Calculations on ScHf₂As [Cmcm] with MACE-MPA-0 (machine-learned potential) yield an average volume per atom of 20 Å³/atom.
With EAM (force field), we obtain for Co₅AgCu [I4mm] an average volume per atom of 12 Å³/atom.
With r²SCAN+D4, we obtain for C12H16Cl2AuN4O2 [P-1] (at 4 GPa) an average volume per atom of 8 Å³/atom.
Calculations on NbVPd10 [C2/m] with BEEF-vdW yield an average volume per atom of 16 Å³/atom.
Calculations on Ca₂NiAu₃Ga₄ [P-4m2] (+2.4% (100) biaxial strain) with r²SCAN yield an average volume per atom of 20 Å³/atom.
Calculations on Al₅Zn [Pmma] with r²SCAN+SOC yield an average volume per atom of 16 Å³/atom.
With AM05+U, we obtain for LiZnBN₂ [I-4m2] an average volume per atom of 11 Å³/atom.
With PET-OMat-S (machine-learned potential), we obtain for PbGe₃Te₄ [R3m] an average volume per atom of 31 Å³/atom.